According to GGA-PBEsol, cubic nickel monosilicide (NiSi) [No. 225] has an electronic DOS g(E_F) of 0.594 states/eV per atom, a ⟨v_F⟩ of 7.991 10⁵ m/s and a relative energy vs. the Pnma polymorph of 553.0 meV atom⁻¹.
According to PET-OMat-S (machine-learned potential), cubic ZrNi4Zn [No. 216] (-0.8% (110) biaxial strain) has a strain energy E_s of 1.495 meV atom⁻¹ and a mean in-plane normal stress in the tension-positive convention of -2.350 GPa.
According to MACE-MPA-0 (machine-learned potential), tetragonal Au2PdSn2Sb [No. 115] has a volume per atom of 23.8 Å^3/atom.
According to GGA-PBE, rhombohedral CdMnAsCl [No. 160] (-1% (10-10) biaxial strain) (remark: not the ground state) has a volume per atom of 27.5 Å^3/atom.
According to r²SCAN, hexagonal La2Pd4Ga3Al3 [No. 191] has an electronic density of states near the Fermi level (within about 0.4 eV) of 0.408 states/eV per atom.
At the r²SCAN level, cubic Sn5Si3 [No. 215] (remark: without LO-TO splitting) shows a highest-frequency Γ mode without LO–TO splitting of 333 cm^-1.
At the GGA-PBEsol level, rhombohedral LuGa2AlO6 [No. 146] (same cell size and shape as ScGa2AlO6) shows an orientationally averaged effective hole mass (harmonic average) of 1.775 m₀.
According to GGA-PBE, rhombohedral TiCr3O6 [No. 146] (+1.5% [1-100]/[0001] shear strain) has an electronic density of states near the Fermi level (within about 0.2 eV) of 0.408 states/eV per atom, a spin polarization around the Fermi energy of -97.10 %, a largest single-site spin moment (m_max) of 2.362 μ_B, a strain energy E_s of 0.656 meV atom⁻¹ and a shear stress of 1.484 GPa.